intermetallic TiNiAl₂ in P4/mmm, tetragonal, (110) surface, film 6.0 angstroms in thickness / DFT-PBEsol / density of states within about 0.2 eV of the Fermi level: 0.965 states/eV per atom
ZrTaSe4 in P-3m1, S substituting for Se (next to 3 Ta), 1 in 16 / r2SCAN+D3(BJ) / lattice constant a: 3.627 Å / lattice constant c: 12.37 Å / mean distance from the doped site to its 3 nearest neighbours: 2.484 Å / change in volume per atom: -0.623 %
Y2FePt3Si4 in C222, Ga substituting for Si (site 1 of 3), 1 in 12 / r2SCAN+SOC (remark: doubtful: it includes the strain energy of another functional's geometry) / substitution energy: 0.1 eV
titanium tungsten oxide TiWO₅ in Cm, monoclinic, (010) surface, film 3.8 angstroms in thickness / HISS / calculated band gap: 5.0 eV